crystal  space group  functional  color coordinate L*  a*  yellowness (b*)  colour coordinate C* (CIELAB)
La₅Ir₂Ge  I4/mcm  r2SCAN meta-GGA  78  -1  1  1